Within transition-state theory on HSE06-D3(BJ)//r2SCAN+rVV10, the etch step (*Ge)(*Si)GeF2 + HF(g) → (*Si)GeF3 + *GeH (HF breaking the Ge-Ge back bond; once the site has reacted with 1 F2) on Si0.5Ge0.5(100)-(2×1), with one F on each dimer atom (at the Ge that starts bonded to F at 1.72, F at 1.78, Si at 2.40 and Ge at 2.43 Å, whose 2.43 Å bond breaks, 1.22 nm² cell) (remark: r2SCAN+rVV10 missed its lab check on barriers; one random arrangement of the alloy) is found to have a log10 of the rate of crossing the barrier in s⁻¹ (from the gas at 1 Torr, per free site, 25 °C) of -24.4, a log10 of the rate of crossing the barrier in s⁻¹ (from the gas at 1 Torr, per free site, 250 °C) of -12.8, a log10 of the rate of crossing the barrier in s⁻¹ (from the gas at 1 Torr, per free site, 600 °C) of -6.5, a log10 of the rate constant of crossing the barrier in s⁻¹ (from the adsorbed state, 25 °C) of -21.2, a log10 of the rate constant of crossing the barrier in s⁻¹ (from the adsorbed state, 250 °C) of -6.8 and a log10 of the rate constant of crossing the barrier in s⁻¹ (from the adsorbed state, 600 °C) of 0.9.
Within transition-state theory on r2SCAN+rVV10, the reaction Sb(CH3)3(g) → Sb(CH3)2* + CH3* (dissociative adsorption) at the two atoms of one dimer (bare Ge and bare Ge) on otherwise H-covered Ge(001)-2×1 (2.56 nm² cell) (remark: this method missed its lab check on barriers; one fragment hasn't reached its own site) is found to have a log10 of the rate of crossing the barrier in s⁻¹ (from the gas at 1 Torr, per free site, 300 °C) of -1.5, a log10 of the rate of crossing the barrier in s⁻¹ (from the gas at 1 Torr, per free site, 400 °C) of -1.2, a log10 of the rate of crossing the barrier in s⁻¹ (from the gas at 1 Torr, per free site, 500 °C) of -0.9, a log10 of the rate constant of crossing the barrier in s⁻¹ (from the adsorbed state, 300 °C) of -1.3, a log10 of the rate constant of crossing the barrier in s⁻¹ (from the adsorbed state, 400 °C) of 0.8 and a log10 of the rate constant of crossing the barrier in s⁻¹ (from the adsorbed state, 500 °C) of 2.3.